DFT results

At the LAK level, a two-dimensional (2D) nanosheet of Bi2InSbTe6 (remark: doubtful) shows an electron affinity of 4.49 eV.
At the DFT (PBE) level, an IrPtSi2(0 1 0) slab (No. 11) (d_slab = 7.2 Å) shows a mean distance to the nearest neighbour of 2.358 Å, a distance between the film's outermost nuclei of 5.424 Å and a shortest distance between two atoms of 2.316 Å.
According to PET-OMat-S (machine-learned potential), half-Heusler MgNiBi (No. 216) has an energy of formation of -0.18 eV per atom.
At the DFT (r2SCAN) level, Sn replacing Mo (SnMo) in WMo2TaN4 (No. 187) (1 out of 8) shows a density of states within about 0.4 eV of the Fermi level of 0.301 states/eV per atom.
At the MACE-MPA-0+D3(BJ) (machine-learned potential) level, Bi4InSbTe9 (No. 8) shows a bulk modulus of 37 GPa.
According to hybrid DFT (HSE06), the (010) surface of Ge2SiC3 (Cm) (9.6 Å film) has an ionization potential of 4.94 eV.
According to DFT (PBE), the (100) surface of Mg3ZnO4 (I4/mmm) (6.4 Å film) has an ionization potential of 4.83 eV.
According to r2SCAN+rVV10, a neutral vacant O site (VO) in nickelous oxide (No. 131) (32-atom cell, O-rich growth conditions) (remark: doubtful: it includes the strain energy of another functional's geometry) has a defect formation energy of 4.14 eV.
According to DFT (PBEsol), SnZnSeTe (No. 160) (remark: doubtful) has a lattice constant c of 20.73 Å.
According to DFT (PBEsol), Al substituting for Zn in Mg3Zn2O5 (R-3m) (1 in 8) has a calculated widest gap near the Fermi level of 2.314 eV and a calculated gap between filled and empty levels of 0.000 eV.
At the PBEsol+D3(BJ) level, a cadmium monoantimonide(1 0 0) slab (No. 61) (d_slab = 12.8 Å) (remark: doubtful: it includes the strain energy of another functional's geometry) shows a surface energy of 0.70 J/m².
According to DFT (PBE), a rhenium(0001) slab (No. 194) (d_slab = 4.5 Å) has a mean distance to the nearest neighbour of 2.595 Å, a distance between the film's outermost nuclei of 2.042 Å and a shortest distance between two atoms of 2.595 Å.
At the DFT (PBEsol) level, a neutral vacant Zn site (VZn) (site 5 of 5) in ordered ZnS0.8Se0.2 (No. 8) (30-atom supercell, elemental reference states) shows a defect formation energy of 3.92 eV.
According to DFT (PBEsol), YAgMg (P-62m) has a density of states within about 0.4 eV of the Fermi level of 0.861 states/eV per atom.
According to DFT (PBEsol), Ni2Cu2N (No. 123) (remark: doubtful) has a density of states within about 0.4 eV of the Fermi level of 0.677 states/eV per atom and a spin polarisation near the Fermi level of -23.73 %.
At the DFT (PBEsol) level, a neutral vacant C site (VC) (site 1 of 5) in Si6C5Ge (No. 1) (24-atom supercell, elemental reference states) shows a defect formation energy of 1.00 eV.
According to DFT (PBEsol), Sb substituting for As in TaAs (I41md) (1 in 18) has a substitution energy of 1.61 eV.
According to PBE+D3(BJ), Pb substituting for In in InGa3Se4 (P3m1) (1 in 4) has a substitution energy of 1.39 eV.
According to DFT-LDA, a hexagonal chromium disilicide(0001) slab (d_slab = 8.4 Å) has a calculated band gap of 0.00 eV. As measured, bulk CrSi2 (P6222) has a band gap of 0.36 eV (single crystal, indirect, optical).
According to rev-vdW-DF2, a neutral Ti vacancy (3-fold site) in Ti2OSSe (P-6m2) (30-atom cell) has a density of states within about 0.4 eV of the Fermi level of 0.482 states/eV per atom.
According to DFT (PBEsol), WC-type zirconium monotelluride (remark: doubtful) has a density of states within about 0.2 eV of the Fermi level of 0.165 states/eV per atom.
At the HSE06@PBE level, a CaZnF4(0 0 1) slab (No. 88) (d_slab = 11.0 Å) shows a calculated smallest direct gap of 7.506 eV.
At the DFT (PBEsol) level, a film, in (110) orientation, of SrCaPBr (film thickness ~9 Å, plane indexed on the ordered lattice, Cd replacing the outermost Ca atoms) shows a work function of 3.97 eV.
At the DFT (PBEsol) level, the (11-20) surface of In2PAs (R3m) (4.2 Å film) shows an ionization potential of 5.25 eV.
According to MACE-MPA-0 (machine-learned potential), BaSr2Nb3O9 (No. 164) has a bulk modulus of 165 GPa.
At the DFT (PBEsol) level, ordered In0.2Al0.2Ga0.6N (No. 10) shows an energy of mixing from InAl4N5 and InGa4N5 in the R-3m structure of 11.66 meV/atom.
According to hybrid DFT (HSE06), Sb replacing S (SbS) (next to 3 Sn) in HfSn3S8 (No. 166) (1 out of 32) has a calculated widest gap near the Fermi level of 0.644 eV, a calculated gap between filled and empty levels of 0.644 eV, a net spin moment of the cell of 1 μB and a largest spin moment on one atom of 0.245 μB.
At the DFT-LDA level, the (001) surface of ZrOS (P213) (8.6 Å film) shows a calculated smallest direct gap of 2.173 eV.
At the DFT (PBEsol) level, ordered Na0.5Li0.5TaO3 (No. 146) (remark: doubtful) shows a lattice constant c of 13.74 Å.
At the DFT (PBE) level, a bcc elemental iron(1 1 0) slab (No. 229) (d_slab = 16.0 Å) shows a mean distance to the nearest neighbour of 2.456 Å, a distance between the film's outermost nuclei of 14.05 Å and a shortest distance between two atoms of 2.452 Å.
At the DFT (r2SCAN) level, P replacing Se (PSe) in rock-salt yttrium monoselenide (6.25% P-doped) shows a lattice constant a of 5.757 Å, a mean distance from the doped site to its 6 nearest neighbours of 2.738 Å and a change in volume per atom of -0.107 %.
At the DFT (PBE) level, SnHfGeSiO8 (No. 3) shows a density of 6.919 g/cm³, a mean distance to the nearest neighbour of 1.889 Å, a lattice constant a of 4.537 Å, a lattice constant b of 5.526 Å, a lattice constant c of 5.035 Å and a β of the conventional cell of 90.80 °.